{"compound": "calcium iodide", "system": "Se atom occupying an I lattice site (Se_I) in a sheet, site fraction 1/24", "method": "r²SCAN", "ionization energy [eV]": 6.90}
{"compound": "monoclinic TlFeS2(100)", "space_group": "C2/m", "system": "t_film = 5.0 Å", "method": "GGA-PBEsol", "work function [eV]": 4.07}
{"compound": "PdAu6In2", "space_group": "C2/m", "system": "(010) surface, 8.2 Å film", "method": "r²SCAN", "work function [eV]": 4.73}
{"compound": "La2C2O", "system": "(010) film, about 9 Å thick (on the ordered crystal's own axes)", "method": "BLYP", "work function [eV]": 1.72}
{"compound": "trigonal TaSeTe", "space_group": "P3m1", "system": "two-dimensional structure, N = 4 layers", "method": "r2SCAN+D3(BJ)", "cleavage energy [J/m2]": 0.49}
{"compound": "orthorhombic K2CuNbSe4(010)", "space_group": "Fddd", "system": "t_film = 13.4 Å", "method": "HISS", "remark": "doubtful: it includes the strain energy of another functional's geometry", "surface energy [J/m2]": 0.19}
{"compound": "GaTaO4", "space_group": "Pna21", "method": "GGA-PBEsol", "volume [Å³/atom]": 10.7}
{"compound": "orthorhombic Hf7TiC2N2", "space_group": "Pmm2", "system": "W atom occupying a Hf lattice site (W_Hf) (site 4 of 5), site fraction 1/21", "method": "r²SCAN", "density of states within about 0.4 eV of the Fermi level [states/eV per atom]": 0.430}
{"compound": "orthorhombic Fe6Pd8CoNi", "space_group": "Cmmm", "method": "r²SCAN", "remark": "doubtful: it includes the strain energy of another functional's geometry", "energy of mixing from Fe3Pd4Ni and Fe3Pd4Co in the I4/mmm structure [meV/atom]": -1.022}
{"compound": "tetragonal SnZnHg2S4", "space_group": "P-42m", "method": "N12", "formation energy [eV/atom]": -0.22}
{"compound": "tetragonal PdAl5", "space_group": "I4/mcm", "system": "neutral N in an interstitial position (N_i), 48-atom cell, Al-rich growth conditions", "method": "r²SCAN", "formation energy [eV]": -1.76}
{"compound": "tetragonal SrLa2Sn2(100)", "space_group": "P4/mbm", "system": "t_film = 4.5 Å", "method": "GGA-PBEsol", "work function [eV]": 2.65}